[r2SCAN] TlPd₆Pa [#123]: intensity reflection coefficient at 450 nm = 56 %, intensity reflection coefficient at 550 nm = 57 %, intensity reflection coefficient at 633 nm = 57 %, intensity reflection coefficient at 650 nm = 57 %
[r2SCAN] PtRh₂RuLa₆ [#146]: intensity reflection coefficient at 450 nm = 50 %, intensity reflection coefficient at 550 nm = 50 %, intensity reflection coefficient at 633 nm = 50 %, intensity reflection coefficient at 650 nm = 51 %
[r2SCAN] In₈AgLa₂ [#123]: intensity reflection coefficient at 450 nm = 65 %, intensity reflection coefficient at 550 nm = 73 %, intensity reflection coefficient at 633 nm = 73 %, intensity reflection coefficient at 650 nm = 73 %
[r2SCAN] PtSrAsO₆ [#149]: intensity reflection coefficient at 450 nm = 13 %, intensity reflection coefficient at 550 nm = 10 %, intensity reflection coefficient at 633 nm = 10 %, intensity reflection coefficient at 650 nm = 11 %
[r2SCAN+rVV10] NbFrTe₃ [#186]: intensity reflection coefficient at 450 nm = 28 %, intensity reflection coefficient at 550 nm = 24 %, intensity reflection coefficient at 633 nm = 33 %, intensity reflection coefficient at 650 nm = 35 %
[r2SCAN+rVV10] InY₆Ge₂Te₃ [#12]: intensity reflection coefficient at 450 nm = 34 %, intensity reflection coefficient at 550 nm = 33 %, intensity reflection coefficient at 633 nm = 35 %, intensity reflection coefficient at 650 nm = 35 %
[r2SCAN] IrNbCa [#129]: intensity reflection coefficient at 450 nm = 33 %, intensity reflection coefficient at 550 nm = 39 %, intensity reflection coefficient at 633 nm = 43 %, intensity reflection coefficient at 650 nm = 43 %
[r2SCAN] Al₃Au₄MgLa₂ [#115]: intensity reflection coefficient at 450 nm = 48 %, intensity reflection coefficient at 550 nm = 56 %, intensity reflection coefficient at 633 nm = 57 %, intensity reflection coefficient at 650 nm = 58 %
[r2SCAN] Sn₂Hf₂Sc₂C [#139]: intensity reflection coefficient at 450 nm = 44 %, intensity reflection coefficient at 550 nm = 49 %, intensity reflection coefficient at 633 nm = 45 %, intensity reflection coefficient at 650 nm = 46 %
[r2SCAN] Y2CuGe3 [Pmm2]: intensity reflection coefficient at 450 nm = 48 %, intensity reflection coefficient at 550 nm = 52 %, intensity reflection coefficient at 633 nm = 56 %, intensity reflection coefficient at 650 nm = 55 %
[r2SCAN] AuPt₂IrBa₈ [#65]: intensity reflection coefficient at 450 nm = 25 %, intensity reflection coefficient at 550 nm = 43 %, intensity reflection coefficient at 633 nm = 51 %, intensity reflection coefficient at 650 nm = 53 %
[r2SCAN] In₁₆Ni₃Ca₄ [#123]: intensity reflection coefficient at 450 nm = 70 %, intensity reflection coefficient at 550 nm = 70 %, intensity reflection coefficient at 633 nm = 72 %, intensity reflection coefficient at 650 nm = 72 %
[r2SCAN] Ti₃Hf₂ScN₆ [#12]: intensity reflection coefficient at 450 nm = 22 %, intensity reflection coefficient at 550 nm = 66 %, intensity reflection coefficient at 633 nm = 80 %, intensity reflection coefficient at 650 nm = 81 %
[r2SCAN] Rh₂TiMg [#225]: intensity reflection coefficient at 450 nm = 52 %, intensity reflection coefficient at 550 nm = 47 %, intensity reflection coefficient at 633 nm = 45 %, intensity reflection coefficient at 650 nm = 47 %
[r2SCAN] Ag3O [P21/m]: intensity reflection coefficient at 450 nm = 34 %, intensity reflection coefficient at 550 nm = 34 %, intensity reflection coefficient at 633 nm = 34 %, intensity reflection coefficient at 650 nm = 35 %
[r2SCAN] Sc₄AsS₃ [#65]: intensity reflection coefficient at 450 nm = 20 %, intensity reflection coefficient at 550 nm = 15 %, intensity reflection coefficient at 633 nm = 28 %, intensity reflection coefficient at 650 nm = 36 %
[r2SCAN] MgCa₂SbN [#123]: intensity reflection coefficient at 450 nm = 34 %, intensity reflection coefficient at 550 nm = 30 %, intensity reflection coefficient at 633 nm = 29 %, intensity reflection coefficient at 650 nm = 29 %
[r2SCAN] PtTa₈ [#69]: intensity reflection coefficient at 450 nm = 54 %, intensity reflection coefficient at 550 nm = 63 %, intensity reflection coefficient at 633 nm = 63 %, intensity reflection coefficient at 650 nm = 64 %
[r2SCAN] PtNi₂Co₂ [#12]: intensity reflection coefficient at 450 nm = 65 %, intensity reflection coefficient at 550 nm = 66 %, intensity reflection coefficient at 633 nm = 67 %, intensity reflection coefficient at 650 nm = 66 %
[r2SCAN] Ir₃Te₄S₂ [#12]: intensity reflection coefficient at 450 nm = 49 %, intensity reflection coefficient at 550 nm = 45 %, intensity reflection coefficient at 633 nm = 45 %, intensity reflection coefficient at 650 nm = 45 %
[r2SCAN] CuPt₂Ge [#123]: intensity reflection coefficient at 450 nm = 56 %, intensity reflection coefficient at 550 nm = 50 %, intensity reflection coefficient at 633 nm = 51 %, intensity reflection coefficient at 650 nm = 51 %
[r2SCAN] Mg6RhBi2 [P-62m]: intensity reflection coefficient at 450 nm = 45 %, intensity reflection coefficient at 550 nm = 50 %, intensity reflection coefficient at 633 nm = 53 %, intensity reflection coefficient at 650 nm = 53 %
[r2SCAN] AuPd₈P₂ [#12]: intensity reflection coefficient at 450 nm = 52 %, intensity reflection coefficient at 550 nm = 55 %, intensity reflection coefficient at 633 nm = 57 %, intensity reflection coefficient at 650 nm = 57 %
[r2SCAN] Rh₂Mg₃Y₄ [#10]: intensity reflection coefficient at 450 nm = 51 %, intensity reflection coefficient at 550 nm = 57 %, intensity reflection coefficient at 633 nm = 58 %, intensity reflection coefficient at 650 nm = 58 %